DFT results

freestanding (-111)-oriented monoclinic Hf0.5Zr0.5O2 (P21/c) thin film with a thickness of 5 cation layers, 44 Å² in-plane cell with alternate Hf and Zr layers, 4 O removed and 4 NH substituted at each of the two surfaces; r²SCAN+rVV10 (remark: not checked against measurements); effective coordination number (ECoN) of cation layer 1, counted from the surface (average of the two surfaces) 5.9; effective coordination number (ECoN) of cation layer 2, counted from the surface (average of the two surfaces) 6.8; effective coordination number (ECoN) of cation layer 3, counted from the surface (average of the two surfaces) 6.7